{"formula": "cubic Be₁₅Cu₈Hf₆", "sg": "Fm3̄m, #225", "xc": "r²SCAN", "net magnetization [μB/atom]": 0.00}
{"formula": "TiNi2Zn2", "sg": "I4/mmm", "xc": "GGA-PBE", "net magnetization [μB/atom]": 0.00}
{"formula": "RbHgBi", "sg": "P63/mmc", "xc": "r2SCAN+rVV10", "net magnetization [μB/atom]": 0.00}
{"formula": "orthorhombic TeCl₄", "sg": "Fdd2, #43", "xc": "r2SCAN+rVV10", "net magnetization [μB/atom]": 0.00}
{"formula": "cubic CdPb₃Te₄", "sg": "Pm3̄m, #221", "xc": "r2SCAN+rVV10", "net magnetization [μB/atom]": 0.00}
{"formula": "tetragonal ScAsS", "sg": "P4/nmm, #129", "xc": "GGA-PBEsol", "net magnetization [μB/atom]": 0.00}
{"formula": "cubic Pt₂Li", "sg": "Fd3̄m, #227", "xc": "GGA-PBE", "net magnetization [μB/atom]": 0.00}
{"formula": "trigonal CoTl₂LiF₆", "sg": "P3̄m1, #164", "xc": "r2SCAN+U", "net magnetization [μB/atom]": 0.00}
{"formula": "CdTi₂C MAX phase", "xc": "r2SCAN+rVV10", "net magnetization [μB/atom]": 0.00}
{"formula": "tetragonal SnNa₄S₄", "sg": "P4̄2₁c, #114", "xc": "r2SCAN+rVV10", "net magnetization [μB/atom]": 0.00}
{"formula": "rhombohedral IrOsLi₅Si₃", "sg": "R3m, #160", "xc": "r²SCAN", "net magnetization [μB/atom]": 0.00}
{"formula": "rhombohedral BiNb₂H₂Te", "sg": "R3m, #160", "xc": "GGA-PBE", "net magnetization [μB/atom]": 0.00}
{"formula": "I2O5", "sg": "P21/c", "xc": "r2SCAN+rVV10", "net magnetization [μB/atom]": 0.00}
{"formula": "tetragonal Al₃Be₂Cu₃Co₄", "sg": "P4/mmm, #123", "xc": "r²SCAN", "net magnetization [μB/atom]": 0.00}
{"formula": "hexagonal Ag₃Cu₂Y", "sg": "P6/mmm, #191", "xc": "r²SCAN", "net magnetization [μB/atom]": 0.00}
{"formula": "tetragonal PdPbF₄", "sg": "I4/mcm, #140", "xc": "r²SCAN", "net magnetization [μB/atom]": 0.00}